{"formula": "conversion of adsorbed CHC(C)O and adsorbed oxygen into adsorbed CC(C)O and adsorbed OH on Mo(111)", "xc": "rev-vdW-DF2", "r(C···H) of the scissile bond in the transition structure [angstrom]": 1.45, "H-O bond length in the transition state (forming bond) [angstrom]": 1.23, "absolute value of the transition-state imaginary frequency, frozen slab [cm-1]": 1535, "Q_ads^TS (Bader, net) [e]": -2.90, "ΔE_ZPE‡ for the forward reaction [eV]": -0.14}
{"formula": "H-elimination step cyclo[CCCHCHCHCH]* → cyclo[CCCCHCHCH]* + H* on an Ir(211) slab", "xc": "rev-vdW-DF2", "r(C···H) of the scissile bond in the transition structure [angstrom]": 1.52, "absolute value of the transition-state imaginary frequency, frozen slab [cm-1]": 894, "Q_ads^TS (Bader, net) [e]": -0.43, "ΔE_ZPE‡ for the forward reaction [eV]": -0.19}
{"formula": "the reaction CH3CH* + O* → CH2CH* + OH* on Rh(211)", "xc": "rev-vdW-DF2", "r(C···H) of the scissile bond in the transition structure [angstrom]": 1.36, "H-O bond length in the transition state (forming bond) [angstrom]": 1.26, "absolute value of the transition-state imaginary frequency, frozen slab [cm-1]": 1408, "Q_ads^TS (Bader, net) [e]": -0.76, "ΔE_ZPE‡ for the forward reaction [eV]": -0.16}
{"formula": "H-elimination step cyclo[C(CC)CHCHC(CH)CHCH]* → cyclo[C(C)CHCHC(CC)CHCH]* + H* on an Ru(0001) slab", "xc": "rev-vdW-DF2", "r(C···H) of the scissile bond in the transition structure [angstrom]": 1.64, "absolute value of the transition-state imaginary frequency, frozen slab [cm-1]": 782, "Q_ads^TS (Bader, net) [e]": -1.50, "ΔE_ZPE‡ for the forward reaction [eV]": -0.18}